DFT results

Q: What does DFT (PBE) give for TiAgAl2 [P4/mmm] (under 3 GPa pressure)?
A: The relative volume variation is -2.575 %.

Q: What does PET-OMAD-S (machine-learned potential) give for RbN3 [P4/mmm]?
A: The atomic volume is 19.2 Å3/atom.

Task: estimate the DFT (r2SCAN) result for CoNi3B2 [Fmm2].
Answer: total magnetic moment per atom 0.26 Bohr magnetons per atom

Q: What does SevenNet-0+D3(BJ) (machine-learned potential) give for RbTlBi2O4 [C2]?
A: The Hill shear modulus is 10.76 GPa, the Young's modulus (Voigt–Reuss–Hill average) is 28.21 GPa, the Poisson's ratio ν_H in the Hill approximation is 0.310, the v_L (polycrystal) is 2.258 km s⁻¹, the polycrystalline shear wave velocity is 1.184 km s⁻¹ and the Debye temperature from elastic constants is 143.2 K.

Q: What does GW (G₀W₀@PBE) give for Ca2OsH6 [Fm-3m]?
A: The calculated E_g (direct) is 4.242 eV.

Task: estimate the rSCAN result for KLaMoO4 [I4mm].
Answer: total magnetic moment per atom 0.25 Bohr magnetons per atom

Task: estimate the PW91 result for dhcp Pd [P63/mmc] (started as P63/mmc).
Answer: bulk elastic modulus 175 GPa
Experiment gives Pd (fcc, Fm-3m) a bulk modulus of 180.8 GPa.

Task: estimate the DFT (r2SCAN) result for ZrAs2 [Pnma] (remark: doubtful: it includes the strain energy of another functional's geometry).
Answer: ΔH_f -0.96 eV per atom

Q: What does hybrid DFT (HSE06) give for MgHgSeTe [Pmm2]?
A: The calculated E_gap is 1.24 eV.

Q: What does optB88-vdW give for PtTe2 [P-3m1]?
A: The C33 is 38.61 GPa and the C44 is 21.60 GPa.

Task: estimate the WC result for In3Pb [Cmmm].
Answer: D(E) averaged from about 0.2 eV below to about 0.2 eV above E_F 0.423 states/eV per atom, average band velocity magnitude at E_F 11.17 10⁵ m/s, Hill shear modulus 3.93 GPa, Young's modulus (Voigt–Reuss–Hill average) 11.42 GPa, Poisson's ratio ν_H in the Hill approximation 0.455 and v_L (polycrystal) 2.371 km s⁻¹

Q: What does PET-OMat-S (machine-learned potential) give for FeMnB [Ima2]?
A: The atomic volume is 8.8 Å3/atom.

Task: estimate the DFT (LDA) result for Mo4S3Se5 [P3m1] (remark: doubtful: it includes the strain energy of another functional's geometry).
Answer: ΔH_f -0.85 eV per atom

Task: estimate the HSE06@PBE result for Mg5ZnO6 [C2/m].
Answer: calculated E_gap 5.50 eV

Q: What does DFT (LDA) give for ZrMoN2 [P-3m1] (+1% equibiaxial strain in (11-20)) (remark: doubtful)?
A: The average band velocity magnitude at E_F is 3.593 10⁵ m/s.

Task: estimate the DFT (PBE) result for Hf2CN [P4/mmm] (-2.4% biaxial strain parallel to (001), zero out-of-plane strain).
Answer: D(E) averaged from about 0.2 eV below to about 0.2 eV above E_F 0.216 states/eV per atom, average band velocity magnitude at E_F 9.092 10⁵ m/s, total energy per atom referenced to zero strain 31.95 meV/atom and mean in-plane normal stress in the tension-positive convention -18.50 GPa